First-principles data

[r²SCAN] Zr₂NiP₂ in #194: enthalpy of formation = -1.42 eV per atom
[r²SCAN+rVV10] CdGe3Se4 in R3m: enthalpy of formation = 0.06 eV per atom
[r²SCAN] KIr₄GaAl₂Ge in #129: enthalpy of formation = -0.64 eV per atom
[r²SCAN+U] CsCu₃Co₄Mn₂O₁₂ in #2: enthalpy of formation = -1.38 eV per atom
[r²SCAN] TaNb₂SnC₂ in #194: enthalpy of formation = -0.54 eV per atom
[r²SCAN] TiBeSi in P63/mmc: enthalpy of formation = -0.55 eV per atom
[r²SCAN] HfNiPd in #129: enthalpy of formation = -0.58 eV per atom
[r²SCAN+U] NiGe(OH)₆ in #148: enthalpy of formation = -1.32 eV per atom